DFT results

Within r²SCAN+rVV10, a free-standing (100) film of 8 cation layers cut from anatase (I41/amd) TiO2 (2×1 cell, with 3 × (O added as a peroxide) on each face per 72 Å² cell) (remark: not checked against measurements) is found to have an average Bader charge on the cations of cation plane 1, counting inwards from the surface (mean of the two sides) of 2.27 e, an average Bader charge on the cations of cation plane 2, counting inwards from the surface (mean of the two sides) of 2.33 e, an average Bader charge on the cations of cation plane 3, counting inwards from the surface (mean of the two sides) of 2.36 e and an average Bader charge on the cations of cation plane 4, counting inwards from the surface (mean of the two sides) of 2.36 e.